DFT results

With rev-vdW-DF2, we obtain for the band of the bend of SiH bonded to C and two Si (mixed with the skeletal bend at C bonded to four Si; C-Si stretch of SiH bonded to C and two Cl; the higher in wavenumber of 2 such; one mode per cell) at the reacting site after the step SiH2Cl2(g) → SiHCl2* + H* (at the two atoms of one dimer (bare Si and bare C)) on Si(001)-2×1 surface without adsorbates (simulation cell of 2.4 nm²) (remark: the product may have lower forms) a harmonic wavenumber of 714 cm-1.

Calculations on the S-O pair (S(O)–O(i)) in low quartz (SiO2) (charge +1, C1 symmetry, local vibrational mode: the only one, mainly a stretch of S-O, in a phonon gap) with PBEsol at r2SCAN's lattice (remark: its lab check passed, but had no case like this) yield a harmonic wavenumber of 946 cm-1.